DFT results

GaAlB2N4 [P3m1], -4.5% biaxial strain in the (0001) plane; PET-MAD-S 1.6 (machine-learned potential); volume: 7.7 Å³/atom
ordered InAs0.4Sb0.6 [R3m, no. 160]; PBE; volume: 33.7 Å³/atom